DFT results

Within PBEsol+SOC, a Gd-on-Ti substitution in monoclinic TiBa<sub>2</sub>O<sub>4</sub> [P2<sub>1</sub>/c] (1 out of 4) is found to have a net spin moment of the cell of 5.956 μB, a largest spin moment on one atom of 6.674 μB and a largest orbital moment on one atom, in size of 0.013 μB. An As-on-S substitution (site 3 of 5) in monoclinic Cd<sub>3</sub>Mg<sub>3</sub>S<sub>5</sub>Te [Cm] (1 out of 15) was studied in DFT (PBEsol) (remark: doubtful), where its net spin moment of the cell equals 0.000 μB and its largest spin moment on one atom equals 0.143 μB. Within vdW-DF3-opt1, a neutral Ge vacancy in orthorhombic ordered Si<sub>0.5</sub>Ge<sub>0.125</sub>Sn<sub>0.375</sub> [Pmm2] (32-atom supercell, elemental reference states) (remark: doubtful: it includes the strain energy of another functional's geometry) is found to have a formation energy of 1.63 eV. Within DFT (PBEsol), a neutral Se vacancy in K2Sc2Bi2Se [I4/mmm] (35-atom cell) is found to have a density of states within about 0.4 eV of the Fermi level of 0.353 states/eV per atom.